Calculated properties

compound & space group & functional & centre of the most intense infrared absorption band [cm-1] & I$_{IR}$ of the strongest band [km/mol] & combined IR intensity of all vibrational modes [km/mol] & ω$_{LO}$,max [cm-1] \\
\hline
BTe & R-3m & r2SCAN+rVV10 and r2SCAN & 487 & 64.8 & 65.1 & 521 \\